reaction Ru(tmm)* → Ru(CH2C(CH)CH2)* + H* on Ru(10-11), tmm: trimethylenemethane
functional: optB88-vdW//rev-vdW-DF2
remark: the same calculation in rev-vdW-DF2 missed its lab check
activation energy from the adsorbed reactant: 0.49 eV

reaction MoH2Cp2* → MoHCp2* + H* on Mo(110) precovered with 11.4 NH per nm², A = 1.75 nm²
functional: optB88-vdW//rev-vdW-DF2
remark: the same calculation in rev-vdW-DF2 missed its lab check on clean surfaces' barriers; it may split as it lands
activation energy from the adsorbed reactant: 1.87 eV

reaction Rh(cyclo[CH2CH2CHCHCH2CHCHCH])(EtCp)* → Rh(EtCp)* + cyclo[CH2CH2CHCHCH2CHCHCH]* on Rh(111)
functional: r2SCAN+rVV10//rev-vdW-DF2
remark: the same calculation in rev-vdW-DF2 missed its lab check; DFT didn't follow the whole path; the slab's lower magnetic state isn't used
activation energy from the adsorbed reactant: 1.03 eV